Computed values

With HSE06, we obtain for an O atom (bonded to 2 Si at 1.61 to 1.62 Å with an angle of 157°; 4.7 Å into the amorphous SiO2 from the interface) in a stack of model 3 of the SiO2/Si(001) interface (remark: one small model of the interface) an IAO atomic charge of oxygen in the electronic ground state of -0.92 e.